* PbCrO4 in P21/c, (001) surface, 6.9 Å film: PBEsol (remark: doubtful) surface energy 0.2 J/m2
* Ti2HfCN2 in P-3m1: MACE-MPA-0 (machine-learned potential) bulk modulus B0 260 GPa
* Hf2ZrC3 in Immm, orthorhombic: PBEsol electronic DOS in a window of about ±0.4 eV centered on the Fermi energy 0.155 states/eV per atom, intraband plasma frequency ωp (isotropic average) 3.371 eV, bulk resistivity × MFP, directional mean 28.81 10⁻¹⁶ Ω m², mixing enthalpy with respect to Fm-3m ZrC and Fm-3m HfC 3.259 meV atom⁻¹
* MgHg2Te3 (100) in I-4m2, tetragonal, 6.9 Å film: PBE EA 4.0 eV
* PdPtGe in P1, triclinic, substitutional In impurity at the Ge site (In_{Ge}) (site 1 of 3), 1 in 9: r²SCAN unit cell dimension a 3.626 Å, unit-cell edge length b 6.651 Å, c-axis length 6.720 Å, average distance from the impurity site to the 9 nearest atoms 2.748 Å, atomic volume change ΔΩ/Ω0 1.511 %
* Bi2InSbTe3Se3 in Cm: PBE+D3(BJ) volume per atom 30 Å³ per atom
* InSc2GaN4 in I-4m2, tetragonal: PET-OMAD-S (machine-learned potential) volume per atom 11 Å³ per atom
* clinopyroxene MgGeO3 in C2/c, (001) surface, 7.7 Å film: PBE average nearest-neighbor distance ⟨dNN⟩ 1.797 Å, film thickness measured between the outermost atomic centers 6.485 Å, closest atom–atom distance 1.690 Å
* Al3GaAs4 in P-43m, cubic, substitutional In impurity at the Ga site (In_{Ga}), 1 in 4: PBE+D3(BJ) theoretical largest energy gap near the Fermi level 1.242 eV, theoretical energy gap between occupied and unoccupied states 1.242 eV [experiment: undoped Ga0.25Al0.75As (alloy, F-43m): band gap 2.0 eV (300 K, indirect, Schottky barrier photoresponse)]
* TaMo in Cmmm, (010) surface, 9.3 Å film: PBE surface energy 2.5 J/m2
* AuCu2Sn3 in C2/m: PBEsol unit cell dimension a 21.76 Å, unit-cell edge length b 4.194 Å, c-axis length 5.177 Å, D_calc 9.563 g/cc, average nearest-neighbor distance ⟨dNN⟩ 2.634 Å, β (conventional cell) 90.16 deg
* HfZrSe4 in P-3m1, neutral Zr interstitial, 24-atom cell, from the pure elements: PET-OMat-S (machine-learned potential) (remark: doubtful: it includes the strain energy of another functional's geometry) defect formation energy -1.2 eV
* magnesium metasilicate in C2/m, monoclinic, neutral O vacancy (V_{O}) (next to 1 Si), 30-atom cell, from the pure elements: MACE-MPA-0 (machine-learned potential) defect formation energy 6.3 eV
* magnesium metavanadate (010) in C2/m, monoclinic, 5.2 Å film: PBEsol EA 5.0 eV
* CaPbMo2O8 in I-4, neutral Cu interstitial, 24-atom cell: PBEsol theoretical largest energy gap near the Fermi level 1.515 eV, theoretical energy gap between occupied and unoccupied states 0.000 eV
* InF3 in R-3c, (11-20) surface, 5.4 Å film: PBEsol surface energy 0.7 J/m2
* WMo in Pmm2, orthorhombic, substitutional vanadium impurity at the W site (site 3 of 4), 1 in 16: rev-vdW-DF2 electronic DOS in a window of about ±0.4 eV centered on the Fermi energy 0.534 states/eV per atom
* 1T-tantalum disulfide in P-3m1, trigonal, sheet, 2 layers: rev-vdW-DF2 cleavage energy Ecl 0.4 J/m2
* HAlO2, sheet: r²SCAN+D3(BJ)-ATM EA 0.9 eV
* LuCu5 in I-4m2, tetragonal, neutral Lu vacancy (V_{Lu}), under -2% of biaxial strain in the (001) plane, 24-atom cell, Cu-rich: PET-OMat-S (machine-learned potential) defect formation energy 2.0 eV
* InTaS2Se2 in P21/c, (001) surface, 6.3 Å film: PBE theoretical Eg 0.8 eV
* In2BAs3 in P3m1, Sn substituting for B, under +3% of biaxial strain in the (0001) plane (on the ordered crystal's own axes), 1 in 4: PBE (remark: doubtful: the cells may differ in a second way, such as a distortion that only some of them made, so their differences needn't come from the stated change) electronic DOS in a window of about ±0.4 eV centered on the Fermi energy 0.126 states/eV per atom
* beta-silicon nitride, substitutional C impurity at the N site (C_{N}) (site 1 of 2), 1 in 16: PBEsol ΔE_sub 3.8 eV
* In3GaP4 (010) in Cm, monoclinic, 10.2 Å film: r²SCAN+rVV10 EA 4.1 eV